When ordered Sc0.5In0.5N [P3m1] is calculated with rSCAN (remark: doubtful), the hole conductivity effective mass (directional harmonic mean) is 0.576 m_e.
When ordered Mg0.5Cd0.5CN2 [R-3m] ((1,1) superlattice) is calculated with GGA-PBEsol, the hole conductivity effective mass (directional harmonic mean) is 1.192 m_e, the polycrystalline shear modulus in the Voigt-Reuss-Hill approximation is 24.55 GPa, the polycrystalline Young's modulus (Hill) is 68.05 GPa, the stiffness matrix element C11 is 125.5 GPa, the stiffness matrix element C12 is 54.78 GPa and the stiffness matrix element C13 is 76.42 GPa.
When Al2B2PAs3 [Cm] is calculated with PBEsol+D3, the hole conductivity effective mass (directional harmonic mean) is 0.286 m_e.
When KCuS [Cmcm] is calculated with N12, the hole conductivity effective mass (directional harmonic mean) is 0.335 m_e.
When InGa6P7 [R3m] is calculated with PBEsol+D3, the hole conductivity effective mass (directional harmonic mean) is 0.303 m_e.
We ran TASK on InBiS3 [C2/m] and found that its hole conductivity effective mass (directional harmonic mean) is 0.886 m_e.
When Ba2SrLa4O9 [R3] is calculated with BEEF-vdW (remark: doubtful), the hole conductivity effective mass (directional harmonic mean) is 3.085 m_e.
When AgZn2InS4 [I-42m] is calculated with TM, the hole conductivity effective mass (directional harmonic mean) is 0.373 m_e.
We ran r²SCAN on Ga5NP4 [Imm2] and found that its hole conductivity effective mass (directional harmonic mean) is 0.340 m_e.
We ran r2SCAN+SOC on ordered K3Au2Br0.5Cl0.5 [I4/mmm] and found that its hole conductivity effective mass (directional harmonic mean) is 0.243 m_e.
We ran r2SCAN+rVV10 on Ca3SeO6 [R-3] and found that its hole conductivity effective mass (directional harmonic mean) is 2.277 m_e.
When Pb3Cl3I2Br [R3] is calculated with GLLB-SC, the hole conductivity effective mass (directional harmonic mean) is 1.081 m_e.